In experiments on unstrained AlAs (F-43m), the smallest direct gap is 3.0 eV (approximate). Calculations on AlAs (F-43m) (on the lattice of AlP) with HSE06@PBE yield a theoretical lowest direct bandgap of 3.934 eV.